Simulation summary

When an unsupported 8-cation-layer (011) slab cleaved from ferroelectric o-ZrO₂ (Pca21) (polar axis c, with 1 × (O replaced by NH) on each face per 38 Å² cell) is calculated with r2SCAN on r2SCAN+rVV10 geometries (remark: not checked against measurements; includes the effect of the field from its faces' net charge; the bare film is only metastable; it may have no barrier to the lower form; only metastable), the reaction energy ΔE per replacement of O with NH on the pristine film, consuming NH₃ and releasing H₂O (negative if favourable) is 1.144 eV. We ran rev-vdW-DF2 on the band of the scissor of NH2 bonded to Si (one mode per cell) at the reacting site after the step N-HfCl3* + N2H4 → N-HfCl2(NHNH2)* + HCl (earlier: HfCl4 binds at N-H and loses Cl as HCl) on (0001) surface of β-Si₃N₄ bearing 6.0 NH₂ and 6.0 NH per square nanometer (1.5 nm² cell) (remark: not checked against measurements; the product may have lower forms) and found that its infrared intensity I⊥ (per cell, field perpendicular to the surface plane) is 15 km/mol.